First-principles data

With rev-vdW-DF2, we obtain for the surface reaction RuHCl(CO)₃_ads → RuCl(CO)₃_ads + H_ads on single-crystal Ru(0001) a Ru-H distance in the transition state (breaking bond) of 2.17 Å, a magnitude of the transition state's imaginary frequency (rigid slab) of 334 cm-1, a net Bader charge on the adsorbate in the transition state of -0.97 e and a zero-point correction to the forward barrier of -0.04 eV. Calculations on the reaction OH* + EtSH → SEt* + H2O (EtSH = ethanethiol) on methylated a-SiO₂ (SiOCH model) with 2.8 Si-CH₃ and 1.4 OH per nm² (1.45 nm² cell, gas at 10 Pa) with transition-state theory on r²SCAN+rVV10 (remark: this method missed its lab check on sticking probabilities; one patch of a glass that a learned potential made; the slab may have a lower form; with estimated vibrations) yield a Arrhenius activation energy of the reaction from the adsorbed state (250 °C) of 1.59 eV, a log10 of the prefactor of the reaction from the adsorbed state in s⁻¹ (250 °C) of 11.5, a log10 of the rate constant of the reaction from the adsorbed state in s⁻¹ (250 °C) of -3.9, a log10 of the reverse rate constant in s⁻¹ (250 °C) of 3.8 and a log10 of the reaction probability per collision (250 °C) of -15.0. Calculations on SiH₂OCH(CH₃)₂(ads) → SiHOCH(CH₃)₂(ads) + H(ads) on Si-terminated C54-phase TiSi₂(111) with optB88-vdW//rev-vdW-DF2 (remark: not checked against measurements) yield a reaction energy (each species adsorbed separately) of -0.01 eV. Calculations on the surface reaction CH₂CHCH₂_ads → CH₂CCH₂_ads + H_ads on single-crystal Cu(111) with optB88-vdW//rev-vdW-DF2 (remark: not checked against measurements) yield a reaction energy (each species adsorbed separately) of 1.02 eV. Calculations on MoCl(ads) → Mo(ads) + Cl(ads) on Si-covered Mo(321) (16.2 Si atoms/nm²) (1.11 nm² cell) with harmonic transition-state theory on rev-vdW-DF2 (remark: this method missed its lab check on clean surfaces' barriers; the surface itself rearranges; the layer rearranges into a higher form than its reference, and a lower one may exist) yield a log10 of the backward rate constant in s⁻¹ (300 °C, per site at unit coverages) of 8.6. Calculations on dual cation-doped m-HfO₂ (P21/c) with Gd on 6.25% and Si on 3.12% of cation sites and charge-compensating vacancies on 1.56% of O sites (stress-free, one quasi-random Hf29Gd2SiO63 cell) with DFT-PBEsol (remark: not checked against measurements) yield a shortest edge of the pseudocubic cell of 5.123 Å, a middle edge of the pseudocubic cell of 5.181 Å and a longest edge of the pseudocubic cell of 5.308 Å. With optB88-vdW on rev-vdW-DF2 geometries, we obtain for an ordered monolayer of the silanetriol C2H8O3Si (O-H* + R-Si(OH)3 → O-Si(OH)2R* + H2O, R = ethyl) on hydroxyl-terminated α-Al₂O₃(0001) (bridging OH, 15.3 nm⁻²) (3.41 molecules per nm², 2 per cell) (remark: this kind of calculation missed its lab check; such changes were mostly too negative; the silanes aren't cross-linked) a change in work function on coating (the step in the vacuum level, with no band bending) of 1.43 eV. With DFT-r2SCAN, we obtain for polar orthorhombic (Pca21) Hf0.5Zr0.5O2 with Y on 6.25% of the cation sites and compensating vacancies on 1.56% of the O sites (clamped to the polar phase's (001) plane at +1% biaxial strain, in its own lowest orientation, one quasi-random Hf15Zr15Y2O63 cell) (remark: not checked against measurements) a shortest edge of the pseudocubic cell of 5.045 Å, a middle edge of the pseudocubic cell of 5.117 Å and a longest edge of the pseudocubic cell of 5.331 Å. Calculations on a molybdenum interstitial in pentamolybdenum trisilicide (space group I4/mcm, No. 140) (having pushed one Si off its site) with PBEsol + defect scattering theory (remark: not checked against measurements; less reliable, as a host atom has left its site) yield a residual resistivity in the dilute limit (averaged over directions) of 115 μΩ cm per at.%. With HSE06+rVV10 on r²SCAN+rVV10 geometries, we obtain for free-standing defect-free H-phase WSe₂ monolayer with one Ir adatom, at 4% biaxial tensile strain (remark: not checked against measurements) a barrier to pass through the sheet from its deepest site of 2.27 eV. Calculations on anatase TiO₂ with 3 Ti replaced by Ga plus 1 Ga interstitial per 16 f.u. (lowest arrangement found, stress-free) with r²SCAN+rVV10 (remark: this method missed its lab check; the rutile cell can't hold a distortion that may lower it; these methods wrongly put other TiO2 phases below rutile) yield an energy relative to the rutile phase of 48.1 meV per formula unit. Calculations on the gas-phase reaction ZnH(OiPr) → Zn + iPrOH with ωB97M-V//PBE0-D3(BJ) (remark: not checked against measurements) yield a reaction enthalpy at 298 K of 25.2 kJ/mol, a Gibbs energy of reaction at 298 K and 1 bar of -9 kJ/mol, a Gibbs energy of reaction at 500 K and 1 bar of -34 kJ/mol and a Gibbs energy of reaction at 700 K and 1 bar of -59 kJ/mol. Calculations on polar orthorhombic (Pca21) ZrO₂ with Sc on 6.25% of the cation sites and compensating vacancies on 1.56% of the O sites ((111) film at +3% biaxial strain, one quasi-random Zr30Sc2O63 cell) with DFT-r2SCAN (remark: not checked against measurements; the polar phase is strongly distorted) yield a mean static permittivity (at fixed strain) of 38.5, a static permittivity normal to the film (at fixed strain) of 41.0, a mean optical permittivity of 4.94, a static permittivity along the long axis a (at fixed strain) of 21.7, a static permittivity along b (at fixed strain) of 37.8 and a static permittivity along the polar axis c (at fixed strain) of 56.0. With LAK on r²SCAN geometries, we obtain for an O atom (bonded to 2 In and 1 Zn; to 2 In, 1 Ga and 1 Zn without the defect; 1.68 Å from the defect) at an O vacancy holding one H (charge +1; as H on metal; the missing O was bonded to 3 In and 1 Zn; nearest metals In at 2.0 Å, In at 2.2 Å, Zn at 2.2 Å, In at 2.7 Å and In at 3.5 Å) in amorphous In-Ga-Zn oxide (In:Ga:Zn = 5:1:3) (remark: such values missed their lab check; a learned potential made the glass) a quadrupole coupling C_Q of ¹⁷O of 2.67 MHz. Calculations on a magnesium-on-silicon substitution in beta-trisilicon tetranitride (space group P6₃/m, No. 176) (charge 0, spin 1, about Cs symmetry, nucleus: N with 2 Si at 1.73 to 1.74 Å and 1 Mg at 1.98 Å, with the most spin) with DFT-HSE06 yield a net p spin on the atom (in its PAW sphere) of 0.485 electrons. Calculations on the reaction Sn (adatom) + In (top layer) → Sn (top layer) + In (adatom) (an adatom's exchange into the top layer) on clean InAs(110) surface (1.57 nm² cell) with HSE06-D3(BJ)//r²SCAN+rVV10 (remark: not checked against measurements) yield a reaction energy of -0.50 eV. Calculations on P-4m2 Si₃Ge containing P_Ge substitutional defects at 2.5×10²⁰ cm⁻³ (2.08% of all Ge sites) (ordered alloy, periodic array of neutral dopants, at the undoped r2SCAN lattice, no spin-orbit coupling) with DFT-r2SCAN (remark: not checked against measurements; the sampled k-points may miss some valleys) yield a Fermi level above the conduction band edge (undoped host with as many electrons in jellium) of 0.252 eV. With RPBE on rescaled r²SCAN geometries, we obtain for a single F atom inserted into amorphous Ti₃₇Al₂₇C₃₆ (in one cell, at the highest saddle of the easiest endless path, with nearby atoms Al 1.78, Ti 2.06, Al 2.21 Å away, without zero-point energy) (remark: not checked against measurements; for H in metallic glasses such barriers are mostly above the measured ones; a learned potential made the glass) an activation energy of permeation (per atom, from F2 gas) of -2.03 eV. With DFT-r2SCAN, we obtain for interstitial C at the coincidence interface of C54 TiSi2(001) with bcc Ta(110) (most stable interstitial site, one solute atom per 1.18 nm², matched at 6:15 surface cells, rotated by 10.7°, Ta strained by 1.6% and 0.2%, with a the shortest axis and c the longest) (remark: not checked against measurements; an idealized interface, with no sites tried inside the Ta) a segregation energy from an interstitial site in bulk TiSi2 (negative if bound) of -3.20 eV. Calculations on the etch step (*Si)2(*SiF)CF + F2(g) → (*Si)(*SiF)CF2 + *SiF (F2 breaking the C-Si back bond; C in place of the reacting Si atom) on F-terminated Si(100)-(2×1) (one F per dimer atom) (1.18 nm² cell) with HSE06-D3(BJ)//r²SCAN+rVV10 (remark: its k-points omit Γ, so the gap may be too wide) yield a computed gap of the thin slab with its surface states (before the step) of 1.84 eV, a highest occupied level of the slab (before the step, relative to vacuum) of -7.12 eV, a lowest unoccupied level of the slab (before the step, relative to vacuum) of -5.28 eV, a computed gap of the thin slab with its surface states (after the step, with any gaseous product gone) of 2.04 eV, a highest occupied level of the slab (after the step, with any gaseous product gone, relative to vacuum) of -7.25 eV and a lowest unoccupied level of the slab (after the step, with any gaseous product gone, relative to vacuum) of -5.21 eV. With r²SCAN+rVV10, we obtain for a parallel bilayer of SnS2 on H-MoTe2 in AbA BcA stacking (sites lettered from the bottom, anions in capitals, strained to a common lattice) (remark: not checked against measurements) a valence band maximum relative to the vacuum above (at K) of -5.336 eV, a share of the valence band maximum on layer 1 from the bottom of 100 %, a share of the valence band maximum on layer 2 from the bottom of 0.00 %, a conduction band minimum relative to the vacuum above (at M) of -5.020 eV, a share of the conduction band minimum on layer 1 from the bottom of 8 % and a share of the conduction band minimum on layer 2 from the bottom of 92 %. With DFT-r2SCAN, we obtain for a tungsten interstitial in zirconium oxide (space group P4₂/nmc, No. 137) (remark: this charge state isn't settled) a distance from the W atom to its nearest neighbour, O (charge +6) of 1.86 Å, a distance from the W atom to its nearest neighbour, O (charge +5) of 1.96 Å and a distance from the W atom to its nearest neighbour, O (charge +2) of 2.12 Å. With DFT-r2SCAN, we obtain for the bcc Mo(110) / Y-terminated C15 Al2Y(111) junction (listed from the bottom up, matched at 23:6 surface cells, strained by up to 1.5%, each crystal's close-packed rows turned from the last one's by 9°) (remark: this method missed its lab check; an idealized interface) a work of adhesion (between the lower Mo and the upper Al2Y) of 2.74 J/m². Calculations on the aqueous cleavage of the Si-O bond of Si(OH)2-O in the ring Si(OH)2O(Si(OH)2O)3 (a cluster model of SiO2) by HF with H3O⁺ (3 further explicit waters, etchant at 1 mol/L, its parts already together, associative path) with PBE0-D3(BJ)/SMD//B3LYP-D4 (remark: this method missed its lab check) yield a Gibbs energy of the reactant complex relative to the separated reactants (25 °C) of 1.9 kJ/mol, a Gibbs energy of the first transition state relative to the separated reactants (Si-F forms and H transfer, 25 °C) of 45.6 kJ/mol, a Gibbs energy of the first intermediate relative to the separated reactants (adduct, 25 °C) of 23.8 kJ/mol, a Gibbs energy of the second intermediate relative to the separated reactants (adduct, 25 °C) of 29.0 kJ/mol, a Gibbs energy of the third transition state relative to the separated reactants (H transfer, 25 °C) of 45.7 kJ/mol and a Gibbs energy of the third intermediate relative to the separated reactants (adduct, 25 °C) of 37.6 kJ/mol.